DFT results

compound; space group; case; theory; calculated E_gap [eV]; expt.
tetragonal Pd2CuIn intermetallic; P4/mmm, No. 123; under biaxial strain of +1% in the (110) plane; HSE06 hybrid DFT; 0.00; -
monoclinic magnesium copper gallium selenide Mg2CuGaSe4; C2, No. 5; -; ωB97X; 6.72; -
orthorhombic cadmium magnesium selenide CdMgSe2; Cmc21, No. 36; -; HSE06 hybrid DFT; 1.51; -
hexagonal Sc3RuIr2Al3 intermetallic; P-62m, No. 189; -; MS-PBEl; 0.00; -
Ag2ZnSiS4; Pc; +1.5% uniaxial strain along [001], other dimensions held; GGA-PBEsol; 1.63; unstrained Ag2ZnSiS4 (monoclinic, Pc): band gap = 3.28 eV (direct)
BaAg2PbSi; I4mm; -; GGA-PBEsol; 0.00; -
trigonal Sc3TiPd12 intermetallic; P-3m1, No. 164; -; HSE06 hybrid DFT; 0.00; -
orthorhombic In7N2PAs4; Imm2, No. 44; -; GGA-PBEsol; 0.00; -